Computed values

Q: What does PBEsol give for SrTiO3 [Pm-3m] (in the unit cell of SrFeO3)?
A: The avg. NN distance r_NN is 2.055 angstrom and the average nearest-neighbor distance at the 6-coordinate Ti site is 1.898 angstrom.